HSE06 (partly with r2SCAN force constants) + T-matrix and Boltzmann transport run on zinc blende GeSi in F-43m, point defect Cu_Ge, modeled as ordered, q = -1 defects at 1E20/cm³, no phonon scattering by electrons or holes (remark: the same calculation in r2SCAN missed its lab check on dopants that give free carriers; rough, as its electronic state depends on the k-points; the real, disordered material conducts heat much less well; the force constants are rough) finished: drop in κ_lat at T = 300 K = 77 %, 300 K thermal resistivity rise due to defects = 26 m K/kW